| compound | system | theory | remark | Mo 3d5/2 core-electron binding energy (CEBE) from E_F on a scale anchored to one measured line [eV] | ΔBE(Mo 3d5/2) vs. the substrate peak [eV] | Mo 3d5/2 BE shift from the substrate line (initial-state part only) [eV] | relaxation contribution to the Mo 3d5/2 chemical shift with respect to the substrate peak [eV] |
|---|---|---|---|---|---|---|---|
| Mo(110) with one threefold-site O atom per two top-layer Mo atoms (2×1 periodicity) | surface Mo atom (bonded to 2 O and 10 Mo, and to Cl of the adsorbate; 1.1 Å below the adsorbate-free surface's top heavy atom; one of 2 alike) beside the adsorbed product of the step HfCl4 → HfCl3* + Cl*, adsorbate coverage of 0.89 per nm² | r2SCAN ΔSCF on r2SCAN+rVV10 geometries | its lab check passed, but had no case like this; the product may have lower forms | 228.28 | 0.38 | 0.46 | -0.08 |